Simulation summary

detailed balance with unit sticking on RPBE//rev-vdW-DF2 run on AlF adsorbed on Al-terminated Al3Ta(110) (remark: the same calculation in rev-vdW-DF2 missed its lab check on binding energies) finished: lg(k_des/s⁻¹) at T = 200 °C = 3.4, lg(k_des/s⁻¹) at T = 300 °C = 5.4, lg(k_des/s⁻¹) at T = 400 °C = 6.8
detailed balance with unit sticking on rev-vdW-DF2 run on SiH3I adsorbed on Si-terminated MnP-type RhSi(011) (axes b < a < c) (remark: this method missed its lab check on binding energies; a pose with a barely broken bond is lower; some starts fell apart, so it may be short-lived) finished: lg(k_des/s⁻¹) at T = 200 °C = 8.3, lg(k_des/s⁻¹) at T = 300 °C = 9.8, lg(k_des/s⁻¹) at T = 400 °C = 10.8
detailed balance with unit sticking on optB88-vdW//rev-vdW-DF2 run on Al(Me-amd)Cl2 on CoAl(110), mixed Al/Co termination, Me-amd: N,N'-dimethylacetamidinate (remark: the same calculation in rev-vdW-DF2 missed its lab check on binding energies) finished: lg(k_des/s⁻¹) at T = 200 °C = -0.3, lg(k_des/s⁻¹) at T = 300 °C = 3.3, lg(k_des/s⁻¹) at T = 400 °C = 5.9
detailed balance with unit sticking on r²SCAN+rVV10//rev-vdW-DF2 run on CH3OH adsorbed on Ni/Si-terminated NiSi(010) (axes b < a < c) (remark: the same calculation in rev-vdW-DF2 missed its lab check on binding energies) finished: lg(k_des/s⁻¹) at T = 200 °C = 5.5, lg(k_des/s⁻¹) at T = 300 °C = 7.3, lg(k_des/s⁻¹) at T = 400 °C = 8.6